When Sr2HfZrO6 [P4/mmm, No. 123] is calculated with GW (G₀W₀@PBE), the calculated lowest direct bandgap is 5.370 eV. When Pb2MgS2Se [P3m1] is calculated with PBE+U, the me* is 0.27 mₑ. We ran PBE on Cs6OBr4 [R-3c, No. 167] ((0001) biaxial strain, ε = +1.6%) and found that its V/N is 46.4 Å^3/atom. When ZrSnS2Se2 [P3m1, No. 156] is calculated with LDA, the V/N is 23.2 Å^3/atom. We ran PBE on In3BN4 [P3m1, No. 156] (remark: without LO-TO splitting) and found that its highest optical phonon frequency at Γ is 1146 cm⁻¹. We ran PBE+D3(BJ) on NbWS2Te2 [P3m1] (-1% uniaxial strain along [1-100]) and found that its N(E) within ~0.2 eV of EF is 0.655 states/eV per atom, its ΔE vs. the undeformed cell is 0.990 meV atom⁻¹ and its uniaxial stress σ (positive in tension) is -1.474 GPa. When InGaCl2Br2 [C2/m, No. 12] (biaxially strained by +2% in the (100) plane, cell otherwise fixed) is calculated with rev-vdW-DF2, the ΔE vs. the undeformed cell is 3.619 meV atom⁻¹ and the direction-averaged in-plane stress σip (positive for tension) is 1.128 GPa. When Ga5AlP6 [C222, No. 21] ((001) biaxial strain, ε = +1.2%) is calculated with PBEsol+D3(BJ), the V/N is 20.3 Å^3/atom. When CrWB2 [Amm2, No. 38] is calculated with LDA, the lattice parameter a is 2.974 Å, the unit cell dimension b is 3.029 Å, the length of lattice vector c is 8.111 Å, the calculated density is 11.70 g/cm3, the mean nearest-neighbor separation is 2.009 Å and the shortest center-to-vertex distance in the B coordination polyhedron is 1.789 Å. When TaNbN [Cm] (+1.6% uniaxial strain along [100]) is calculated with r2SCAN, the lattice parameter a is 5.384 Å, the unit cell dimension b is 9.144 Å, the length of lattice vector c is 4.932 Å, the calculated density is 11.81 g/cm3, the mean nearest-neighbor separation is 2.153 Å and the shortest center-to-vertex distance in the Ta coordination polyhedron is 2.142 Å. We ran LDA on TaMoSe4 [Pm, No. 6] and found that its calculated energy band gap is 0.00 eV. When BaSrO2 [R-3m, No. 166] is calculated with r2SCAN (remark: without LO-TO splitting), the highest optical phonon frequency at Γ is 411 cm⁻¹.